crystal; space group; system; method; remark; ionization potential [eV]
tetragonal Ag2MgGeTe4(100) surface; I-42m; 12.7 Å thick film; r2SCAN; -; 5.67
orthorhombic SiAs2; -; two-dimensional crystal, layer count 1; PBEsol+D3; -; 5.31
tetragonal WFeO4Cl; P4/nmm; two-dimensional crystal, layer count 1; PBEsol+U; not the ground state; 8.24
SnHfO4; -; thin (001)-oriented layer, film thickness ~10 Å, plane indexed on the ordered lattice, S replacing the outermost O atoms; r2SCAN; -; 6.97